Task: estimate the r2SCAN result for a two-dimensional crystal of MnSe₄Sn (P2/m) (2 layers).
Answer: density of electronic states g(E) within roughly 0.2 eV on either side of the Fermi level 0.159 states/eV per atom, spin polarization around the Fermi energy 35.79 % and maximum site-projected spin moment 3.401 μ_B

Q: What does HSEsol give for the (110) face of RuZr₄ (I4/m) (11.0 Å film)?
A: The density of electronic states g(E) within roughly 0.2 eV on either side of the Fermi level is 0.735 states/eV per atom.

Task: estimate the r²SCAN+D3(BJ) result for ZrNbSn2Te8 (Pm).
Answer: a-axis lattice constant 7.343 Å, unit cell dimension b 3.891 Å, unit cell dimension c 13.24 Å, calculated density 6.332 g/cc, average nearest-neighbor distance 2.859 Å and lattice angle β of the conventional cell 90.17 °

Task: estimate the rVV10 result for a Sb atom occupying a Se lattice site (Sb_Se) (site 6 of 6) in HfPtSe₆Zr (P3m1) (1 in 24).
Answer: substitution energy E_sub 0.6 eV